{"formula": "diamond cubic silicon", "sg": "Fd-3m", "case": "Ge–Te defect pair (Ge_Si–Te_Si), charge +1, spin 1/2, about C3v symmetry, nucleus: Si with 4 Si at 2.36 Å, 4.47 Å from the atom with the most spin, mean of 3 alike", "xc": "PBEsol on HSE06 geometries", "remark": "probably depends on the cell's size; sensitive to the k-mesh; the isotropic part lacks core polarization", "²⁹Si a_iso [MHz]": -17.6, "anisotropic ²⁹Si hyperfine constant b (A∥ = a + 2b) [MHz]": 0.07}
{"formula": "β-Si3N4", "sg": "P63/m", "case": "Os on Si's site, charge +2, spin 1, about Cs symmetry, nucleus: Si with 4 N at 1.70 to 1.79 Å, 3.17 Å from the atom with the most spin", "xc": "r2SCAN on HSE06 geometries", "remark": "the ground state is unsure; the isotropic part lacks core polarization", "²⁹Si a_iso [MHz]": -3.30, "anisotropic ²⁹Si hyperfine constant b (A∥ = a + 2b) [MHz]": -0.91}
{"formula": "zircon-type hafnium silicate", "case": "B–Si defect pair (B_Si–Si_Hf), charge 0, spin 1/2, about C1 symmetry, nucleus: Si with 4 O at 1.57 to 1.67 Å, 3.25 Å from the atom with the most spin", "xc": "DD-PBE0 on HSE06 geometries", "remark": "a lower, rearranged state exists; the isotropic part lacks core polarization", "²⁹Si a_iso [MHz]": 1.68, "anisotropic ²⁹Si hyperfine constant b (A∥ = a + 2b) [MHz]": -0.42}
{"formula": "4H-SiC", "sg": "P63mc", "case": "F on C's site next to P on C's site, 4H polytype, charge +1, spin 1/2, on the quasi-cubic site of C and the quasi-cubic site of C, about C1 symmetry, nucleus: Si with 4 C at 1.87 to 1.90 Å, 2.98 Å from the atom with the most spin", "xc": "PBEsol on HSE06 geometries", "remark": "the isotropic part lacks core polarization", "²⁹Si a_iso [MHz]": -22.3, "anisotropic ²⁹Si hyperfine constant b (A∥ = a + 2b) [MHz]": -0.88}
{"formula": "low quartz (silica)", "case": "Mg–Sn defect pair (Mg_Si–Sn_Si), charge -1, spin 1/2, about C1 symmetry, nucleus: Si with 4 O at 1.61 to 1.62 Å, 5.42 Å from the atom with the most spin", "xc": "PBEsol on HSE06 geometries", "remark": "HSE06, which gave the structure, may spread the hole too far; the isotropic part lacks core polarization", "²⁹Si a_iso [MHz]": 1.09, "anisotropic ²⁹Si hyperfine constant b (A∥ = a + 2b) [MHz]": -0.25}
{"formula": "zinc-blende SiGe", "sg": "F-43m", "case": "Sn on Ge's site next to a vacancy of Si, an ordered alloy, charge 0, spin 1, about C3v symmetry, nucleus: Si with 4 Ge at 2.40 Å, 5.99 Å from the atom with the most spin, mean of 6 alike", "xc": "PBEsol on HSE06 geometries", "remark": "the ground state is unsure; probably depends on the cell's size; the isotropic part lacks core polarization", "²⁹Si a_iso [MHz]": -1.17, "anisotropic ²⁹Si hyperfine constant b (A∥ = a + 2b) [MHz]": -0.88}
{"formula": "disilicon dinitride oxide (Si2N2O)", "sg": "Cmc2_1", "case": "F–P defect pair (F_O–P_Si), charge +1, spin 1/2, about C1 symmetry, nucleus: Si with 1 O at 1.61 Å and 3 N at 1.71 to 1.76 Å, 3.07 Å from the atom with the most spin", "xc": "DD-PBE0 on HSE06 geometries", "remark": "the isotropic part lacks core polarization", "²⁹Si a_iso [MHz]": -9.88, "anisotropic ²⁹Si hyperfine constant b (A∥ = a + 2b) [MHz]": -1.22}